{"compound": "BaCaNi₃Ge₂ (barium calcium nickel germanide)", "space_group": "Pmma, orthorhombic", "method": "r²SCAN", "cell volume per atom [Å^3/atom]": 20.0}
{"compound": "Hf-Ag-Sn compound Hf₅AgSn₃", "space_group": "P6₃/mcm, hexagonal", "method": "r²SCAN", "cell volume per atom [Å^3/atom]": 20.9}
{"compound": "La-Pd-Cu compound La₃Pd₃Cu₂", "space_group": "Cmcm, orthorhombic", "method": "r²SCAN", "cell volume per atom [Å^3/atom]": 22.4}
{"compound": "SrWO₄ (strontium tungsten oxide)", "space_group": "P4/nbm, tetragonal", "method": "r²SCAN", "cell volume per atom [Å^3/atom]": 14.6}
{"compound": "La₂ZrO₅ (lanthanum zirconium oxide)", "space_group": "C2/c, monoclinic", "method": "HSE", "cell volume per atom [Å^3/atom]": 15.2}
{"compound": "beta-PtO2", "space_group": "Pnnm", "method": "r²SCAN", "cell volume per atom [Å^3/atom]": 10.7}
{"compound": "BiCoS (bismuth cobalt sulfide)", "space_group": "P2₁3, cubic", "method": "r²SCAN+rVV10", "cell volume per atom [Å^3/atom]": 17.4}
{"compound": "Hf₂TiSi₂ (hafnium titanium silicide)", "space_group": "P4/mbm, tetragonal", "method": "r²SCAN", "cell volume per atom [Å^3/atom]": 17.2}
{"compound": "Ta-Mn-Ru compound Ta₅MnRu₆", "space_group": "Immm, orthorhombic", "method": "r²SCAN", "cell volume per atom [Å^3/atom]": 15.4}
{"compound": "Sc-Fe-Ru compound Sc₂Fe₃Ru", "space_group": "P6₃/mmc, hexagonal", "method": "r²SCAN+rVV10", "cell volume per atom [Å^3/atom]": 15.0}
{"compound": "CoPd7", "space_group": "I4/mmm", "method": "r²SCAN", "cell volume per atom [Å^3/atom]": 14.6}
{"compound": "InAl₂N₃ (indium aluminum nitride)", "space_group": "Cmc2₁, orthorhombic", "method": "DFT-LDA", "cell volume per atom [Å^3/atom]": 11.6}